Within rev-vdW-DF2, TaMo3S5Se3 in #156 ((0001) in-plane biaxial strain of +1%) is found to have a strain energy per atom of 2.684 meV/atom and a mean biaxial stress (tension positive) of 2.225 GPa.